DFT results

1. Si–Ge bond cleavage in SiH$_{2}$(GeH$_{3}$)-GeH$_{3}$ (a cluster model of SiGe) by aqueous F⁻ in the presence of NH$_{4}$⁺, microsolvated by 3 additional H2O, c(preassociated etchant) = 1 mol/L, direct path without an adduct: LC-ωPBE-D3(BJ)/SMD//B3LYP-D4 (remark: this method missed its lab check; rough, as its top isn't a saddle; a lower path may exist; ωB97M-V's barriers for Ge and SiGe are far above those from measured etch rates) largest free energy barrier at 25 °C measured from the reactants or any preceding minimum 116.8 kJ/mol, decadic logarithm of the Eyring–Polanyi rate per bond in s⁻¹ at 25 °C with the pre-formed etchant complex at 1 mol dm⁻³ -7.7
2. Si(110) surface with every top-layer atom capped by a single H, recoil ejection of H from the surface, single trajectory, topmost H bonded to 1 surface Si atom and given 3.803 eV of kinetic energy along the outward normal, 1.25 nm² supercell, T = 0 K: r2SCAN molecular dynamics H rise (t = 2.09 fs) 0.53 Å, H rise (t = 4.69 fs) 1.05 Å, H rise (t = 8.37 fs) 1.55 Å, H rise (t = 13.33 fs) 2.02 Å